Relaxed structures from a DFT study of these cases:
- H2 adsorbed on a full inhibitor layer of diethyl sulfide (bound by Et2S → C2H5S* + C2H5*; 2.2 per nm²) on bare TiN(100)
- the reaction C2H5S* + H2 → C2H6S + H* at a full inhibitor layer of diethyl sulfide (bound by Et2S → C2H5S* + C2H5*; 2.2 per nm²) on bare TiN(100)

They can include metastable forms and reference structures, such as a clean host or a free molecule. Learned potentials proposed many of the starting structures, and made any amorphous part.

A slab (C16H40N80S4Ti80), relaxed in r2SCAN+rVV10 with the first 80 atoms held:
220
Lattice="13.3585 0 0 0 13.3585 0 0 0 27.5" pbc="T T F"
N 0 0 6
N 6.679 0 6
Ti 4.676 0.668 6
Ti 11.355 0.668 6
N 2.672 1.336 6
N 9.351 1.336 6
Ti 0.668 2.004 6
Ti 7.347 2.004 6
N 5.343 2.672 6
N 12.023 2.672 6
Ti 3.34 3.34 6
Ti 10.019 3.34 6
N 1.336 4.008 6
N 8.015 4.008 6
Ti 6.011 4.676 6
Ti 12.691 4.676 6
N 4.008 5.343 6
N 10.687 5.343 6
Ti 2.004 6.011 6
Ti 8.683 6.011 6
N 0 6.679 6
N 6.679 6.679 6
Ti 4.676 7.347 6
Ti 11.355 7.347 6
N 2.672 8.015 6
N 9.351 8.015 6
Ti 0.668 8.683 6
Ti 7.347 8.683 6
N 5.343 9.351 6
N 12.023 9.351 6
Ti 3.34 10.019 6
Ti 10.019 10.019 6
N 1.336 10.687 6
N 8.015 10.687 6
Ti 6.011 11.355 6
Ti 12.691 11.355 6
N 4.008 12.023 6
N 10.687 12.023 6
Ti 2.004 12.691 6
Ti 8.683 12.691 6
Ti 0 0 8.112
Ti 6.679 0 8.112
N 4.676 0.668 8.112
N 11.355 0.668 8.112
Ti 2.672 1.336 8.112
Ti 9.351 1.336 8.112
N 0.668 2.004 8.112
N 7.347 2.004 8.112
Ti 5.343 2.672 8.112
Ti 12.023 2.672 8.112
N 3.34 3.34 8.112
N 10.019 3.34 8.112
Ti 1.336 4.008 8.112
Ti 8.015 4.008 8.112
N 6.011 4.676 8.112
N 12.691 4.676 8.112
Ti 4.008 5.343 8.112
Ti 10.687 5.343 8.112
N 2.004 6.011 8.112
N 8.683 6.011 8.112
Ti 0 6.679 8.112
Ti 6.679 6.679 8.112
N 4.676 7.347 8.112
N 11.355 7.347 8.112
Ti 2.672 8.015 8.112
Ti 9.351 8.015 8.112
N 0.668 8.683 8.112
N 7.347 8.683 8.112
Ti 5.343 9.351 8.112
Ti 12.023 9.351 8.112
N 3.34 10.019 8.112
N 10.019 10.019 8.112
Ti 1.336 10.687 8.112
Ti 8.015 10.687 8.112
N 6.011 11.355 8.112
N 12.691 11.355 8.112
Ti 4.008 12.023 8.112
Ti 10.687 12.023 8.112
N 2.004 12.691 8.112
N 8.683 12.691 8.112
Ti 4.7 0.642 10.232
Ti 11.353 0.67 10.22
N 2.676 1.331 10.239
N 9.34 1.332 10.247
Ti 0.645 1.994 10.204
Ti 7.319 1.988 10.228
Ti 3.358 3.346 10.209
Ti 10.048 3.353 10.232
N 1.33 4.016 10.243
N 8.021 4.002 10.239
Ti 6.001 4.673 10.206
Ti 12.65 4.678 10.238
Ti 2.027 6.036 10.236
Ti 8.737 6.003 10.215
N 6.688 6.688 10.236
Ti 4.636 7.343 10.219
N 2.674 8.022 10.248
N 9.354 8.016 10.243
Ti 0.683 8.673 10.239
Ti 7.354 8.728 10.224
N 5.343 9.355 10.247
Ti 3.342 10.021 10.242
Ti 10.023 10.01 10.222
Ti 12.689 11.345 10.235
Ti 5.998 11.385 10.241
N 4.002 12.021 10.242
N 10.674 12.022 10.248
Ti 2.013 12.676 10.228
Ti 8.628 12.661 10.231
N 6.676 0.005 10.25
N 5.339 2.669 10.27
N 12.022 2.666 10.27
N 4.009 5.34 10.26
N 10.694 5.347 10.251
N 0.007 6.674 10.252
Ti 11.367 7.353 10.254
N 12.029 9.347 10.264
N 1.334 10.683 10.253
N 8.007 10.687 10.262
N 13.355 13.353 10.263
Ti 2.673 1.32 12.222
Ti 9.334 1.326 12.243
N 0.718 2.032 12.234
Ti 1.338 4.01 12.217
Ti 8.032 4.014 12.236
Ti 6.688 6.68 12.2
Ti 9.359 8.017 12.25
Ti 10.682 12.006 12.237
N 11.29 0.635 12.279
N 7.342 2.038 12.327
N 3.285 3.31 12.254
N 6.073 4.706 12.258
N 8.678 6.024 12.32
Ti 0.004 6.687 12.277
N 4.698 7.327 12.322
N 0.7 8.665 12.313
N 7.338 8.667 12.324
Ti 5.344 9.344 12.258
N 3.34 10.025 12.322
N 10.024 10.01 12.305
Ti 1.315 10.689 12.265
N 12.685 11.384 12.348
N 1.984 12.698 12.341
N 8.674 12.686 12.335
Ti 13.336 0.032 12.374
N 4.663 0.676 12.364
Ti 12.036 2.629 12.37
Ti 5.331 2.734 12.361
N 10.024 3.314 12.358
N 12.696 4.663 12.388
Ti 4.029 5.314 12.37
N 2.015 6.002 12.394
N 11.357 7.353 12.375
N 5.993 11.362 12.361
Ti 6.658 0.022 12.517
Ti 10.679 5.322 12.513
Ti 2.704 7.998 12.518
Ti 12.031 9.367 12.471
Ti 8.01 10.682 12.487
Ti 3.992 12.011 12.544
S 12.989 1.386 14.531
H 8.759 1.491 14.534
H 12.552 6.649 14.459
H 4.868 9.522 14.495
C 6.878 0.357 14.625
H 8.69 3.756 14.604
S 4.769 4.149 14.561
C 3.095 8.214 14.634
C 10.327 5.217 14.651
H 8.054 8.094 14.679
H 9.728 8.751 14.695
C 3.748 12.036 14.665
H 2.39 0.371 14.844
H 2.827 2.748 14.774
S 12.406 9.798 14.81
H 6.194 1.179 14.869
H 8.168 5.433 14.879
H 0.801 7.356 14.884
H 5.216 7.809 14.881
S 8.08 10.49 14.86
H 3.002 11.269 14.914
H 10.993 0.146 15.01
H 11.124 4.57 15.044
H 1.932 5.078 14.974
C 4.504 8.625 15.035
H 2.364 8.953 14.994
C 8.273 0.68 15.118
H 4.106 0.777 15.07
C 8.961 4.709 15.093
H 10.496 6.214 15.077
H 2.857 7.262 15.119
H 4.699 11.693 15.09
H 6.504 12.822 15.137
H 8.915 13.158 15.085
C 8.729 8.814 15.159
C 3.345 0.017 15.258
C 13.171 7.089 15.252
C 3.313 3.477 15.431
C 11.783 0.581 15.629
C 2.311 4.536 15.847
C 12.462 8.291 15.85
H 13.289 6.299 15.999
H 8.293 1.063 16.146
H 11.441 8.026 16.129
H 4.592 8.933 16.083
H 12.302 13.111 16.115
H 10.665 2.359 16.153
H 8.892 4.487 16.165
H 3.684 2.923 16.295
H 3.194 13.339 16.345
H 1.461 4.071 16.354
H 2.76 5.273 16.515
C 11.209 1.55 16.647
C 8.835 8.509 16.644
H 9.187 7.486 16.802
H 12.975 8.599 16.764
H 7.859 8.613 17.122
H 9.527 9.198 17.129
H 12.004 1.996 17.246
H 10.519 1.036 17.319

A slab (C16H42N80S4Ti80), relaxed in r2SCAN+rVV10 with the first 80 atoms held:
222
Lattice="13.3585 0 0 0 13.3585 0 0 0 27.5" pbc="T T F"
N 0 0 6
N 6.679 0 6
Ti 4.676 0.668 6
Ti 11.355 0.668 6
N 2.672 1.336 6
N 9.351 1.336 6
Ti 0.668 2.004 6
Ti 7.347 2.004 6
N 5.343 2.672 6
N 12.023 2.672 6
Ti 3.34 3.34 6
Ti 10.019 3.34 6
N 1.336 4.008 6
N 8.015 4.008 6
Ti 6.011 4.676 6
Ti 12.691 4.676 6
N 4.008 5.343 6
N 10.687 5.343 6
Ti 2.004 6.011 6
Ti 8.683 6.011 6
N 0 6.679 6
N 6.679 6.679 6
Ti 4.676 7.347 6
Ti 11.355 7.347 6
N 2.672 8.015 6
N 9.351 8.015 6
Ti 0.668 8.683 6
Ti 7.347 8.683 6
N 5.343 9.351 6
N 12.023 9.351 6
Ti 3.34 10.019 6
Ti 10.019 10.019 6
N 1.336 10.687 6
N 8.015 10.687 6
Ti 6.011 11.355 6
Ti 12.691 11.355 6
N 4.008 12.023 6
N 10.687 12.023 6
Ti 2.004 12.691 6
Ti 8.683 12.691 6
Ti 0 0 8.112
Ti 6.679 0 8.112
N 4.676 0.668 8.112
N 11.355 0.668 8.112
Ti 2.672 1.336 8.112
Ti 9.351 1.336 8.112
N 0.668 2.004 8.112
N 7.347 2.004 8.112
Ti 5.343 2.672 8.112
Ti 12.023 2.672 8.112
N 3.34 3.34 8.112
N 10.019 3.34 8.112
Ti 1.336 4.008 8.112
Ti 8.015 4.008 8.112
N 6.011 4.676 8.112
N 12.691 4.676 8.112
Ti 4.008 5.343 8.112
Ti 10.687 5.343 8.112
N 2.004 6.011 8.112
N 8.683 6.011 8.112
Ti 0 6.679 8.112
Ti 6.679 6.679 8.112
N 4.676 7.347 8.112
N 11.355 7.347 8.112
Ti 2.672 8.015 8.112
Ti 9.351 8.015 8.112
N 0.668 8.683 8.112
N 7.347 8.683 8.112
Ti 5.343 9.351 8.112
Ti 12.023 9.351 8.112
N 3.34 10.019 8.112
N 10.019 10.019 8.112
Ti 1.336 10.687 8.112
Ti 8.015 10.687 8.112
N 6.011 11.355 8.112
N 12.691 11.355 8.112
Ti 4.008 12.023 8.112
Ti 10.687 12.023 8.112
N 2.004 12.691 8.112
N 8.683 12.691 8.112
N 6.676 0.005 10.249
Ti 4.699 0.642 10.231
Ti 11.355 0.669 10.218
N 2.677 1.332 10.238
N 9.341 1.332 10.246
Ti 0.646 1.991 10.203
Ti 7.317 1.987 10.226
Ti 3.361 3.344 10.209
Ti 10.049 3.355 10.228
N 1.331 4.016 10.241
N 8.022 4.003 10.241
Ti 6.006 4.688 10.215
Ti 12.648 4.674 10.232
N 10.693 5.347 10.249
Ti 2.033 6.038 10.228
Ti 8.731 6.008 10.23
N 0.005 6.674 10.249
N 6.689 6.688 10.23
Ti 4.646 7.341 10.233
N 2.675 8.023 10.243
N 9.353 8.016 10.246
Ti 0.68 8.678 10.233
Ti 7.352 8.709 10.232
Ti 3.344 10.016 10.238
Ti 10.019 10.007 10.23
N 1.335 10.685 10.249
Ti 12.687 11.343 10.236
Ti 6 11.386 10.238
N 4.002 12.021 10.241
N 10.674 12.02 10.247
Ti 2.015 12.678 10.225
Ti 8.632 12.662 10.229
N 5.341 2.673 10.269
N 12.023 2.664 10.268
N 4.011 5.34 10.26
Ti 11.36 7.354 10.254
N 12.026 9.347 10.266
N 5.345 9.354 10.252
N 8.006 10.683 10.261
N 13.356 13.351 10.262
Ti 2.674 1.321 12.222
Ti 9.335 1.323 12.24
N 0.718 2.031 12.234
Ti 1.337 4.009 12.213
Ti 8.041 4.012 12.235
Ti 6.685 6.675 12.239
Ti 10.681 12.006 12.238
N 11.291 0.633 12.276
N 7.345 2.038 12.323
N 3.285 3.31 12.254
N 10.026 3.308 12.344
N 6.071 4.696 12.263
N 8.693 6.015 12.343
Ti 0.002 6.684 12.253
N 4.687 7.335 12.346
Ti 9.363 8.016 12.257
N 0.692 8.665 12.307
N 7.343 8.668 12.31
Ti 5.34 9.344 12.262
N 3.34 10.029 12.32
N 10.016 10.015 12.324
Ti 1.324 10.691 12.256
N 1.984 12.698 12.335
N 8.674 12.688 12.331
Ti 13.339 0.029 12.372
N 4.664 0.678 12.357
Ti 12.036 2.622 12.364
Ti 5.33 2.738 12.36
N 12.704 4.664 12.379
Ti 4.021 5.318 12.368
N 2.01 6.002 12.388
N 11.367 7.347 12.401
N 5.99 11.369 12.355
N 12.69 11.381 12.354
Ti 6.657 0.028 12.516
Ti 10.697 5.321 12.53
Ti 2.688 7.998 12.522
Ti 12.041 9.373 12.481
Ti 7.997 10.689 12.478
Ti 3.993 12.012 12.54
H 6.415 6.296 14.401
H 6.829 6.933 14.396
S 12.989 1.36 14.533
H 8.784 1.467 14.533
H 8.504 8.191 14.473
C 6.87 0.387 14.622
H 8.709 3.747 14.603
S 4.744 4.15 14.567
C 2.912 8.272 14.63
H 4.748 9.492 14.558
C 10.488 5.035 14.659
H 0.109 6.963 14.731
C 3.736 12.072 14.658
H 2.399 0.425 14.801
H 2.764 2.808 14.785
S 12.381 9.798 14.83
S 7.84 10.478 14.848
H 6.213 1.234 14.852
H 11.246 4.288 14.928
H 2.149 9.012 14.907
H 2.977 11.319 14.909
H 10.988 0.118 14.982
H 4.119 0.813 15.041
H 1.93 5.155 15.022
H 9.847 9.228 15.031
C 8.273 0.671 15.117
H 8.392 5.424 15.082
H 2.614 7.325 15.091
H 4.967 7.826 15.13
C 4.284 8.673 15.14
H 4.678 11.718 15.096
H 6.465 12.873 15.148
H 8.887 13.129 15.085
C 3.347 0.066 15.229
C 9.115 4.612 15.16
H 10.786 5.965 15.154
C 8.8 8.976 15.196
C 3.277 3.515 15.445
H 11.172 7.808 15.416
C 11.788 0.519 15.611
C 13.214 7.255 15.761
C 12.088 8.265 15.788
C 2.314 4.601 15.884
H 8.302 1.055 16.144
H 12.306 13.024 16.054
H 10.688 2.279 16.224
H 9.107 4.282 16.207
H 0.766 7.652 16.203
H 4.273 9.073 16.161
H 3.18 0.045 16.313
H 3.641 2.94 16.299
H 12.924 6.343 16.29
H 1.463 4.159 16.41
H 2.798 5.323 16.544
C 8.564 8.448 16.601
C 11.232 1.447 16.675
H 9.136 7.532 16.769
H 7.507 8.231 16.765
H 11.897 8.581 16.816
H 10.546 0.906 17.332
H 12.036 1.862 17.285
H 8.873 9.188 17.341

A slab (C16H42N80S4Ti80), relaxed in r2SCAN+rVV10 with the first 80 atoms held:
222
Lattice="13.3585 0 0 0 13.3585 0 0 0 27.5" pbc="T T F"
N 0 0 6
N 6.679 0 6
Ti 4.676 0.668 6
Ti 11.355 0.668 6
N 2.672 1.336 6
N 9.351 1.336 6
Ti 0.668 2.004 6
Ti 7.347 2.004 6
N 5.343 2.672 6
N 12.023 2.672 6
Ti 3.34 3.34 6
Ti 10.019 3.34 6
N 1.336 4.008 6
N 8.015 4.008 6
Ti 6.011 4.676 6
Ti 12.691 4.676 6
N 4.008 5.343 6
N 10.687 5.343 6
Ti 2.004 6.011 6
Ti 8.683 6.011 6
N 0 6.679 6
N 6.679 6.679 6
Ti 4.676 7.347 6
Ti 11.355 7.347 6
N 2.672 8.015 6
N 9.351 8.015 6
Ti 0.668 8.683 6
Ti 7.347 8.683 6
N 5.343 9.351 6
N 12.023 9.351 6
Ti 3.34 10.019 6
Ti 10.019 10.019 6
N 1.336 10.687 6
N 8.015 10.687 6
Ti 6.011 11.355 6
Ti 12.691 11.355 6
N 4.008 12.023 6
N 10.687 12.023 6
Ti 2.004 12.691 6
Ti 8.683 12.691 6
Ti 0 0 8.112
Ti 6.679 0 8.112
N 4.676 0.668 8.112
N 11.355 0.668 8.112
Ti 2.672 1.336 8.112
Ti 9.351 1.336 8.112
N 0.668 2.004 8.112
N 7.347 2.004 8.112
Ti 5.343 2.672 8.112
Ti 12.023 2.672 8.112
N 3.34 3.34 8.112
N 10.019 3.34 8.112
Ti 1.336 4.008 8.112
Ti 8.015 4.008 8.112
N 6.011 4.676 8.112
N 12.691 4.676 8.112
Ti 4.008 5.343 8.112
Ti 10.687 5.343 8.112
N 2.004 6.011 8.112
N 8.683 6.011 8.112
Ti 0 6.679 8.112
Ti 6.679 6.679 8.112
N 4.676 7.347 8.112
N 11.355 7.347 8.112
Ti 2.672 8.015 8.112
Ti 9.351 8.015 8.112
N 0.668 8.683 8.112
N 7.347 8.683 8.112
Ti 5.343 9.351 8.112
Ti 12.023 9.351 8.112
N 3.34 10.019 8.112
N 10.019 10.019 8.112
Ti 1.336 10.687 8.112
Ti 8.015 10.687 8.112
N 6.011 11.355 8.112
N 12.691 11.355 8.112
Ti 4.008 12.023 8.112
Ti 10.687 12.023 8.112
N 2.004 12.691 8.112
N 8.683 12.691 8.112
N 6.676 0.004 10.25
Ti 4.699 0.64 10.229
Ti 11.354 0.668 10.219
N 2.676 1.331 10.237
N 9.34 1.332 10.247
Ti 0.644 1.99 10.202
Ti 7.317 1.987 10.225
Ti 3.361 3.344 10.207
Ti 10.049 3.356 10.228
N 1.33 4.015 10.241
N 8.021 4.003 10.24
Ti 6.005 4.689 10.215
Ti 12.648 4.675 10.232
N 10.693 5.348 10.247
Ti 2.032 6.039 10.229
Ti 8.728 6.007 10.229
N 6.689 6.69 10.231
Ti 4.647 7.34 10.233
N 2.675 8.023 10.245
N 9.352 8.015 10.249
Ti 0.679 8.679 10.234
Ti 7.351 8.713 10.241
Ti 3.344 10.017 10.239
Ti 10.022 10.007 10.226
N 1.335 10.684 10.249
Ti 12.687 11.343 10.237
Ti 6 11.384 10.24
N 4.002 12.021 10.24
N 10.673 12.02 10.249
Ti 2.013 12.677 10.225
Ti 8.629 12.661 10.23
N 5.341 2.672 10.268
N 12.022 2.663 10.268
N 4.01 5.34 10.259
N 0.006 6.674 10.25
Ti 11.361 7.353 10.254
N 12.027 9.346 10.265
N 5.345 9.354 10.251
N 8.006 10.683 10.26
N 13.355 13.351 10.262
Ti 2.673 1.32 12.22
Ti 9.333 1.324 12.242
N 0.718 2.031 12.235
N 3.284 3.309 12.25
Ti 1.336 4.006 12.212
Ti 8.043 4.013 12.232
Ti 6.683 6.673 12.242
Ti 10.682 12.006 12.241
N 11.289 0.633 12.277
N 7.342 2.04 12.318
N 10.023 3.311 12.349
N 6.068 4.693 12.262
N 8.693 6.014 12.349
Ti 0.005 6.684 12.255
N 4.686 7.333 12.34
Ti 9.361 8.013 12.256
N 0.693 8.667 12.314
N 7.341 8.675 12.343
Ti 5.342 9.345 12.262
N 3.339 10.031 12.317
N 10.021 10.01 12.304
Ti 1.321 10.691 12.256
N 1.984 12.697 12.335
N 8.672 12.691 12.333
Ti 13.338 0.03 12.373
N 4.663 0.677 12.355
Ti 12.034 2.621 12.363
Ti 5.329 2.737 12.357
N 12.705 4.664 12.375
Ti 4.017 5.316 12.365
N 2.01 6.003 12.391
N 11.367 7.347 12.397
N 5.99 11.366 12.357
N 12.688 11.38 12.354
Ti 6.657 0.028 12.516
Ti 10.698 5.321 12.532
Ti 2.693 7.998 12.522
Ti 12.036 9.369 12.49
Ti 8.008 10.69 12.489
Ti 3.992 12.013 12.539
H 6.32 6.192 14.365
H 6.867 6.721 14.398
S 12.989 1.355 14.533
H 8.734 1.572 14.516
H 4.778 9.558 14.512
C 6.873 0.405 14.618
H 8.678 3.872 14.644
S 4.722 4.149 14.571
C 2.982 8.284 14.626
C 10.539 5.046 14.662
H 0.027 6.962 14.7
H 9.647 8.815 14.718
C 3.748 12.088 14.658
H 2.379 0.417 14.801
H 2.724 2.829 14.765
H 7.961 8.228 14.807
S 12.324 9.813 14.833
H 6.178 1.22 14.851
H 11.269 4.261 14.904
H 2.221 9.02 14.918
S 8.085 10.616 14.862
H 3.003 11.325 14.922
H 10.998 0.094 14.982
H 4.095 0.84 15.016
H 1.922 5.19 15.025
H 5.068 7.885 15.048
C 8.263 0.757 15.107
H 10.903 5.957 15.149
H 2.712 7.337 15.107
C 4.362 8.712 15.094
H 4.699 11.757 15.093
H 6.513 12.87 15.142
H 8.92 13.246 15.084
C 3.338 0.08 15.221
C 9.166 4.688 15.21
H 8.491 5.544 15.187
C 8.678 8.938 15.227
C 3.242 3.523 15.435
C 11.792 0.509 15.611
H 11.158 7.839 15.56
C 13.225 7.287 15.739
C 12.105 8.299 15.837
C 2.29 4.617 15.881
H 8.277 1.15 16.13
H 0.811 7.696 16.09
H 4.378 9.098 16.12
H 12.315 13.022 16.062
H 10.68 2.267 16.206
H 9.186 4.325 16.245
H 3.186 0.069 16.308
H 3.594 2.935 16.284
H 12.985 6.39 16.317
H 1.429 4.178 16.392
H 2.778 5.321 16.558
C 11.223 1.439 16.667
C 8.832 8.708 16.721
H 9.161 7.685 16.925
H 12.008 8.638 16.87
H 9.563 9.4 17.141
H 7.879 8.871 17.226
H 10.534 0.899 17.32
H 12.021 1.861 17.28

A slab (C16H40N80S4Ti80), relaxed in r2SCAN+rVV10 with the first 80 atoms held:
220
Lattice="13.3585 0 0 0 13.3585 0 0 0 27.5" pbc="T T F"
N 0 0 6
N 6.679 0 6
Ti 4.676 0.668 6
Ti 11.355 0.668 6
N 2.672 1.336 6
N 9.351 1.336 6
Ti 0.668 2.004 6
Ti 7.347 2.004 6
N 5.343 2.672 6
N 12.023 2.672 6
Ti 3.34 3.34 6
Ti 10.019 3.34 6
N 1.336 4.008 6
N 8.015 4.008 6
Ti 6.011 4.676 6
Ti 12.691 4.676 6
N 4.008 5.343 6
N 10.687 5.343 6
Ti 2.004 6.011 6
Ti 8.683 6.011 6
N 0 6.679 6
N 6.679 6.679 6
Ti 4.676 7.347 6
Ti 11.355 7.347 6
N 2.672 8.015 6
N 9.351 8.015 6
Ti 0.668 8.683 6
Ti 7.347 8.683 6
N 5.343 9.351 6
N 12.023 9.351 6
Ti 3.34 10.019 6
Ti 10.019 10.019 6
N 1.336 10.687 6
N 8.015 10.687 6
Ti 6.011 11.355 6
Ti 12.691 11.355 6
N 4.008 12.023 6
N 10.687 12.023 6
Ti 2.004 12.691 6
Ti 8.683 12.691 6
Ti 0 0 8.112
Ti 6.679 0 8.112
N 4.676 0.668 8.112
N 11.355 0.668 8.112
Ti 2.672 1.336 8.112
Ti 9.351 1.336 8.112
N 0.668 2.004 8.112
N 7.347 2.004 8.112
Ti 5.343 2.672 8.112
Ti 12.023 2.672 8.112
N 3.34 3.34 8.112
N 10.019 3.34 8.112
Ti 1.336 4.008 8.112
Ti 8.015 4.008 8.112
N 6.011 4.676 8.112
N 12.691 4.676 8.112
Ti 4.008 5.343 8.112
Ti 10.687 5.343 8.112
N 2.004 6.011 8.112
N 8.683 6.011 8.112
Ti 0 6.679 8.112
Ti 6.679 6.679 8.112
N 4.676 7.347 8.112
N 11.355 7.347 8.112
Ti 2.672 8.015 8.112
Ti 9.351 8.015 8.112
N 0.668 8.683 8.112
N 7.347 8.683 8.112
Ti 5.343 9.351 8.112
Ti 12.023 9.351 8.112
N 3.34 10.019 8.112
N 10.019 10.019 8.112
Ti 1.336 10.687 8.112
Ti 8.015 10.687 8.112
N 6.011 11.355 8.112
N 12.691 11.355 8.112
Ti 4.008 12.023 8.112
Ti 10.687 12.023 8.112
N 2.004 12.691 8.112
N 8.683 12.691 8.112
Ti 4.699 0.643 10.232
Ti 11.354 0.671 10.22
N 2.676 1.331 10.239
N 9.34 1.332 10.247
Ti 0.645 1.993 10.204
Ti 7.319 1.987 10.228
Ti 3.359 3.344 10.209
Ti 10.048 3.352 10.233
N 1.33 4.016 10.243
N 8.021 4.002 10.239
Ti 6.001 4.673 10.206
Ti 12.65 4.678 10.238
Ti 2.027 6.036 10.237
Ti 8.737 6.003 10.214
N 6.688 6.688 10.236
Ti 4.636 7.343 10.219
N 2.675 8.023 10.248
N 9.354 8.016 10.243
Ti 0.684 8.674 10.238
Ti 7.355 8.727 10.224
N 5.343 9.355 10.247
Ti 3.342 10.02 10.241
Ti 10.023 10.009 10.222
Ti 12.689 11.345 10.235
Ti 5.998 11.385 10.24
N 4.002 12.022 10.242
N 10.674 12.022 10.248
Ti 2.014 12.676 10.228
Ti 8.629 12.661 10.232
N 6.676 0.005 10.251
N 5.34 2.67 10.27
N 12.022 2.666 10.27
N 4.009 5.34 10.26
N 10.693 5.348 10.251
N 0.006 6.674 10.252
Ti 11.367 7.353 10.254
N 12.03 9.347 10.265
N 1.335 10.684 10.253
N 8.007 10.686 10.261
N 13.356 13.353 10.263
Ti 2.674 1.321 12.222
Ti 9.334 1.326 12.243
N 0.718 2.032 12.234
Ti 1.338 4.01 12.217
Ti 8.033 4.015 12.236
Ti 6.687 6.68 12.199
Ti 9.358 8.017 12.249
Ti 10.683 12.006 12.237
N 11.29 0.634 12.278
N 7.342 2.037 12.327
N 3.285 3.31 12.255
N 6.073 4.705 12.258
N 8.677 6.024 12.319
Ti 0.005 6.688 12.278
N 4.698 7.326 12.321
N 0.7 8.665 12.313
N 7.338 8.667 12.323
Ti 5.346 9.345 12.258
N 3.34 10.026 12.322
N 10.024 10.01 12.304
Ti 1.315 10.689 12.265
N 12.685 11.384 12.348
N 1.984 12.698 12.341
N 8.674 12.685 12.335
Ti 13.337 0.032 12.373
N 4.663 0.676 12.363
Ti 12.035 2.629 12.371
Ti 5.331 2.734 12.361
N 10.024 3.314 12.359
N 12.696 4.663 12.388
Ti 4.029 5.313 12.371
N 2.015 6.002 12.394
N 11.356 7.353 12.375
N 5.993 11.362 12.361
Ti 6.658 0.021 12.517
Ti 10.678 5.321 12.514
Ti 2.705 7.998 12.516
Ti 12.031 9.365 12.471
Ti 8.011 10.683 12.489
Ti 3.99 12.01 12.544
S 12.99 1.382 14.531
H 8.756 1.493 14.533
H 12.524 6.64 14.475
H 4.87 9.524 14.492
C 6.878 0.354 14.625
H 8.687 3.75 14.602
S 4.772 4.152 14.562
C 3.096 8.217 14.633
C 10.32 5.217 14.652
H 8.064 8.09 14.682
H 9.737 8.754 14.694
C 3.745 12.038 14.665
H 2.388 0.374 14.843
H 2.83 2.752 14.779
H 0.791 7.348 14.83
S 12.404 9.797 14.811
H 6.194 1.175 14.872
H 8.16 5.427 14.877
H 5.217 7.811 14.879
S 8.083 10.487 14.861
H 2.999 11.272 14.915
H 10.997 0.136 15.008
H 11.118 4.573 15.047
H 1.934 5.08 14.983
C 4.505 8.627 15.032
H 2.365 8.955 14.994
C 8.274 0.678 15.116
H 4.105 0.779 15.067
C 8.955 4.705 15.091
H 10.483 6.215 15.077
H 2.858 7.265 15.12
H 4.697 11.696 15.09
H 6.507 12.817 15.136
H 8.918 13.158 15.077
C 13.175 7.085 15.239
C 8.738 8.813 15.159
C 3.344 0.021 15.256
C 3.317 3.48 15.435
C 11.785 0.572 15.627
C 2.317 4.539 15.854
C 12.494 8.294 15.855
H 13.325 6.302 15.987
H 8.297 1.056 16.145
H 4.594 8.936 16.081
H 12.307 13.102 16.112
H 10.664 2.346 16.154
H 8.884 4.482 16.163
H 11.483 8.035 16.174
H 3.691 2.926 16.297
H 3.194 13.343 16.343
H 1.47 4.075 16.366
H 2.768 5.278 16.519
C 11.209 1.538 16.646
C 8.848 8.509 16.644
H 13.043 8.604 16.746
H 9.207 7.488 16.802
H 7.874 8.607 17.124
H 9.538 9.203 17.127
H 12.004 1.986 17.246
H 10.521 1.02 17.318
